Simulation summary

According to SevenNet-0 (machine-learned potential), Y3SbO6 (R-3) has a volume of 15.6 Å³ per atom. According to DFT-LDA, Bi<sub>Te</sub> (next to 3 Ge and 3 Sb) in monoclinic GeSb<sub>2</sub>Se<sub>2</sub>Te<sub>2</sub> (Cm, monoclinic) (on 1 of 12 sublattice sites) (remark: doubtful: it includes the strain energy of another functional's geometry) has a substitution energy of 0.53 eV.